Computed values

Within r2SCAN+rVV10, BaTe8Zr4 [R-3m] is found to have an unscreened plasma frequency of 2.58 eV, an rms Fermi velocity ⟨v_F²⟩^(1/2) of 4.89 ×10⁵ m/s, a product of electrical resistivity ρ and carrier mean free path λ of 37.1 ×10⁻¹⁶ Ω m², a smallest principal plasma frequency of 0.64 eV, a highest plasma frequency ωp in any direction of 3.12 eV and a resistivity × MFP along the best axis of 25.3 ×10⁻¹⁶ Ω m².
Na4Zn2SnGe [Amm2] was studied in r2SCAN meta-GGA, where its unscreened plasma frequency equals 0.82 eV, its rms Fermi velocity ⟨v_F²⟩^(1/2) equals 2.93 ×10⁵ m/s, its product of electrical resistivity ρ and carrier mean free path λ equals 227 ×10⁻¹⁶ Ω m², its smallest principal plasma frequency equals 0.48 eV, its highest plasma frequency ωp in any direction equals 1.07 eV and its resistivity × MFP along the best axis equals 139 ×10⁻¹⁶ Ω m².